First-principles data

When C substituting for B neighboring H in an interstitial position in boron nitride (BN) (F$\bar{4}$3m, #216) (charge state -2) is calculated with DFT-r2SCAN (remark: such values missed their lab check, which had only other elements), the initial-state B 1s binding-energy shift from the perfect crystal (one atom 1.8 Å from the defect's centre) is -2.74 eV, the initial-state B 1s binding-energy shift from the perfect crystal (mean over 2 atoms 2.6 Å from the defect's centre, the 3rd highest in value of 3 sorts there) is -1.96 eV, the initial-state B 1s binding-energy shift from the perfect crystal (mean over 2 atoms 2.6 Å from the defect's centre, the 2nd highest in value of 3 sorts there) is -1.06 eV, the initial-state B 1s binding-energy shift from the perfect crystal (one atom 2.6 Å from the defect's centre, the highest in value of 3 sorts there) is -1.01 eV, the initial-state B 1s binding-energy shift from the perfect crystal (mean over 2 atoms 2.7 Å from the defect's centre, the lower in value of 2 sorts there) is -1.55 eV and the initial-state B 1s binding-energy shift from the perfect crystal (one atom 2.7 Å from the defect's centre, the higher in value of 2 sorts there) is -1.41 eV.